DFT results

Q: What does BEEF-vdW on rescaled rev-vdW-DF2 geometries give for a single carbon solute atom on a substitutional site 4.4 Å below the (110) surface of molybdenum (C relaxes off the site) (remark: the same calculation in rev-vdW-DF2 missed its lab check on pure metals)?
A: The substitutional defect formation energy (μ_C from gaseous CH4 minus 2 H2, μ_Mo from bulk solid Mo) is 3.84 eV.

Q: What does r²SCAN+rVV10 on rescaled rev-vdW-DF2 geometries give for substitutional Pt at the Mo site 0.6 Å below the Si-terminated Mo3Si(110) surface (remark: the same calculation in rev-vdW-DF2 missed its lab check on pure metals)?
A: The ΔE_sub (Pt from Pt(s), Mo to Mo(s)) is -0.27 eV and the E_seg (vs. equivalent site 4.1 Å deep, negative when this site is preferred) is -1.43 eV.

Task: estimate the RPBE on rescaled rev-vdW-DF2 geometries result for F substituted for one Ta atom 0.9 Å beneath the N-terminated (10-11) surface of ε-TaN (F relaxes off the site) (remark: the same calculation in rev-vdW-DF2 missed its lab check on pure metals; metastable, as the impurity lies over 1 eV lower away from the site).
Answer: formation energy of substitutional F on the Ta site relative to HF(g) − 1/2 H2(g) and Ta(s) 1.47 eV and E_seg (vs. equivalent site 3.3 Å deep, negative when this site is preferred) -2.90 eV

Q: What does r²SCAN+rVV10 on rescaled rev-vdW-DF2 geometries give for C in place of one Ni atom 2.1 Å below the Al/Ni-terminated NiAl(110) surface (C relaxes off the site) (remark: the same calculation in rev-vdW-DF2 missed its lab check on pure metals; metastable, as the impurity lies over 1 eV lower away from the site)?
A: The reaction energy for replacing one Ni with C, consuming CH4(g) and forming 2 H2(g) and ferromagnetic Ni(s) is 4.88 eV and the E_seg (vs. equivalent site 4.2 Å deep, negative when this site is preferred) is -0.09 eV.

Task: estimate the r²SCAN+rVV10 on rescaled rev-vdW-DF2 geometries result for the Cl_Si defect in the terminating Si plane of the C54 TiSi2(111) surface (axes a < b < c, Cl relaxes off the site) (remark: the same calculation in rev-vdW-DF2 missed its lab check on pure metals; the clean surface is partly reconstructed).
Answer: formation energy of substitutional Cl on the Si site relative to HCl(g) − 1/2 H2(g) and Si(s) -1.14 eV and E_seg (vs. equivalent site 4.4 Å deep, negative when this site is preferred) -3.31 eV

Task: estimate the rev-vdW-DF2 result for Sn in place of one Si atom 3.5 Å below the Ni-terminated δ-Ni2Si(100) surface (axes b < a < c) (remark: this method missed its lab check on pure metals; the clean slab may be magnetic).
Answer: substitutional energy of Sn at the Si site (reference states: crystalline α-Sn and Si) 1.66 eV

Q: What does r²SCAN+rVV10 on rescaled rev-vdW-DF2 geometries give for Co/Si-terminated CoSi(100) with one Co atom 3.0 Å below the surface replaced by C (C relaxes off the site) (remark: the same calculation in rev-vdW-DF2 missed its lab check on pure metals; the slab may have a lower magnetic state; the clean slab may be magnetic; metastable, as the impurity lies lower away from the site)?
A: The reaction energy for replacing one Co with C, consuming CH4(g) and forming 2 H2(g) and ferromagnetic Co(s) is 4.60 eV.

Q: What does BEEF-vdW on rescaled rev-vdW-DF2 geometries give for Al_Si in ZrSi2(021) (Si-terminated, top-plane site) (axes c < a < b) (remark: the same calculation in rev-vdW-DF2 missed its lab check on pure metals)?
A: The ΔE_sub (Al from Al(s), Si to Si(s)) is 0.53 eV and the E_seg (vs. equivalent site 5.6 Å deep, negative when this site is preferred) is 0.01 eV.

Task: estimate the r²SCAN+rVV10 on rescaled rev-vdW-DF2 geometries result for Al in place of one Nb atom 0.7 Å below the Si-terminated NbSi2(10-12) surface (remark: the same calculation in rev-vdW-DF2 missed its lab check on pure metals).
Answer: ΔE_sub (Al from Al(s), Nb to Nb(s)) 1.54 eV and E_seg (vs. equivalent site 4.1 Å deep, negative when this site is preferred) -1.76 eV

Task: estimate the r²SCAN+rVV10 on rescaled rev-vdW-DF2 geometries result for Hf in place of one W atom 1.2 Å below the Si-terminated tetragonal WSi2(112) surface (remark: the same calculation in rev-vdW-DF2 missed its lab check on pure metals).
Answer: ΔE_sub (Hf from Hf(s), W to W(s)) -0.18 eV and E_seg (vs. equivalent site 5.1 Å deep, negative when this site is preferred) -0.68 eV

Q: What does r²SCAN+rVV10 on rescaled rev-vdW-DF2 geometries give for As substituting for one Ir atom 0.7 Å beneath the stepped Ir(211) surface (As relaxes off the site) (remark: the same calculation in rev-vdW-DF2 missed its lab check on pure metals; metastable, as the impurity lies lower away from the site)?
A: The E_subst for As replacing Ir, with μ(As) = E(AsH3, gas) − (3/2)E(H2, gas) and μ(Ir) = E(solid Ir) per atom is -1.07 eV and the E_seg (vs. equivalent site 4.6 Å deep, negative when this site is preferred) is -2.08 eV.

Task: estimate the rev-vdW-DF2 result for the Ti5Si3(0001) slab with one W atom substituted at the Ti site 1.1 Å below its Si/Ti-terminated surface (remark: this method missed its lab check on pure metals).
Answer: ΔE_sub (W from W(s), Ti to Ti(s)) 0.62 eV